self-consistent phonons (a learned potential corrected by r²SCAN, on DFT's structure as the potential relaxed it when warm) run on ZnAl2GeN4 (space group Pmn21, orthorhombic), temperature: 600 finished: minimum static SCPH frequency in the supercell at 600 K with a machine-learned potential corrected to r2SCAN = 114 cm⁻¹, static frequency of the softest cell-doubling mode at 600 K (SCPH, r2SCAN-corrected potential) = 114 cm⁻¹, static-limit frequency of the softest q = 0 optical phonon at 600 K from SCPH with a machine-learned force field corrected to r²SCAN = 140 cm⁻¹, anharmonicity measure σ at 600 K from SCPH with an r2SCAN-corrected potential = 0.223, V(600 K) from SCPH with an ML potential corrected to r²SCAN = 11.01 Å^3/atom, vibrational free energy at 600 K from SCPH with an r2SCAN-corrected potential = 7.1 meV atom⁻¹